- an extra Mg atom in amorphous WO3, Fermi level at mid-gap: DD-PBE0 on r²SCAN geometries (remark: not checked against measurements; a learned potential made the glass) most stable charge state 2 e
- additional Y atom in organosilicate glass (SiCOH) with a 25% fraction of CH2 bridging groups, E_F at midgap: HSE06 on r²SCAN geometries (remark: not checked against measurements; the glass is a bond-switching model) most stable charge state 1 e
- Si (space group Fd-3m, no. 227), Si-site V impurity at the 90-degree Shockley partial dislocation, Burgers vector 1/6⟨112⟩, line along ⟨110⟩, glide plane (111), core structure: glide set, with the single-period reconstruction, one defect per 15.4 Å of line: HSE06 on r²SCAN geometries (remark: not checked against measurements) most stable charge state (at the core, Fermi level at mid-gap) 0.00 e, most stable charge state (in the bulk, Fermi level at mid-gap) -1 e, transition level above the bulk valence band (0/-1, at the core) 0.59 eV, transition level above the bulk valence band (0/-1, in the bulk) 0.23 eV
- Ir interstitial in a-ZrO2, E_F at midgap: PBEsol on r²SCAN geometries (remark: not checked against measurements; a learned potential made the glass) most stable charge state 1 e
- Ru interstitial in a-As2Se3, E_F at midgap: PBEsol on r²SCAN geometries (remark: the same calculation in r2SCAN missed its lab check; a learned potential made the glass; charge or spin leaves the guest in some cells; the guest binds to a flaw of the glass in some cells; this method may prefer other sites) most stable charge state 0.00 e
- added rhodium atom in amorphous SiOₓ at x = 1.5, E_F at midgap: DFT (r2SCAN) (remark: not checked against measurements; the glass is a bond-switching model; no lower charge was tried) most stable charge state 0.00 e
- interstitial Ag in borosilicate glass at 4 B : 15 Si, E_F at midgap: DD-PBE0 on r²SCAN geometries (remark: not checked against measurements; the glass is a bond-switching model) most stable charge state 1 e
- BN (space group F-43m, no. 216), beryllium on the boron site at the undissociated screw dislocation, Burgers vector 1/2⟨110⟩, line along ⟨110⟩, lowest-energy core found, one defect per 10.2 Å of dislocation line: HSE06 on r²SCAN geometries (remark: not checked against measurements) most stable charge state (at the core, Fermi level at mid-gap) -1 e, most stable charge state (in the bulk, Fermi level at mid-gap) -1 e, transition level above the bulk valence band (0/-1, in the bulk) 0.23 eV
- Mg interstitial in a-La2O3, E_F at midgap: PBEsol on r²SCAN geometries (remark: not checked against measurements; a learned potential made the glass; this method may prefer other sites) most stable charge state 2 e
- SiC (space group F-43m), interstitial F at the Si core of the 90° Shockley partial, Burgers vector 1/6⟨112⟩, line along ⟨110⟩, glide plane (111), core structure: glide set, with the double-period reconstruction, one defect per 12.3 Å of line: HSE06 on r²SCAN geometries (remark: not checked against measurements) most stable charge state (at the core, Fermi level at mid-gap) 1 e, most stable charge state (in the bulk, Fermi level at mid-gap) 1 e, transition level above the bulk valence band (+1/-1, at the core) 2.06 eV, transition level above the bulk valence band (+1/-1, in the bulk) 1.15 eV
- single W interstitial in a-C:H with 36% H content, E_F at midgap: PBEsol on r²SCAN geometries (remark: not checked against measurements; the glass is a bond-switching model; no lower charge was tried; an electronic state is unsure) most stable charge state 0.00 e
- Co interstitial in a-Si4O5N2, E_F at midgap: DFT (r2SCAN) (remark: not checked against measurements; a learned potential made the glass; charge or spin leaves the guest in some cells) most stable charge state 0.00 e
- Ni interstitial in a-Ta2O5, E_F at midgap: r²SCAN+rVV10 on r²SCAN geometries (remark: not checked against measurements; a learned potential made the glass) most stable charge state 2 e
- Ga interstitial in a-LaAlO3, E_F at midgap: HSE06 on r²SCAN geometries (remark: not checked against measurements; a learned potential made the glass) most stable charge state 3 e
- Ge (space group Fd-3m, no. 227), copper on the germanium site at the undissociated screw dislocation, Burgers vector 1/2⟨110⟩, line along ⟨110⟩, core structure: glide set, reconstructed with a double period, one defect per 16.1 Å of line: HSE06 on r²SCAN geometries (remark: not checked against measurements; an electronic state is unsure) most stable charge state (at the core, Fermi level 48% of the way up the gap) -1 e, most stable charge state (in the bulk, Fermi level 48% of the way up the gap) -2 e, transition level above the bulk valence band (+1/0, in the bulk) 0.02 eV, transition level above the bulk valence band (0/-1, in the bulk) 0.10 eV, transition level above the bulk valence band (-1/-2, in the bulk) 0.36 eV, transition level above the bulk valence band (-2/-3, in the bulk) 0.55 eV
- Al interstitial in a-Ge2As3Se5, E_F at midgap: r²SCAN+rVV10 on r²SCAN geometries (remark: not checked against measurements; a learned potential made the glass; the guest binds to a flaw of the glass in some cells) most stable charge state 1 e